Simulation summary

Q: What does r2SCAN+U+rVV10 give for FeIBr (space group P-1)?
A: The mean electron mass is 26.00 m_e.

Task: estimate the DFT-r2SCAN result for BaNpTcO6 (space group P312).
Answer: mean electron mass 13.00 m_e

Q: What does DFT-r2SCAN give for Mg2Ge3O8 (space group C2/m)?
A: The mean electron mass is 0.35 m_e.

Task: estimate the r2SCAN+U result for MgNi2O3 (space group Immm, #71).
Answer: mean electron mass 2.50 m_e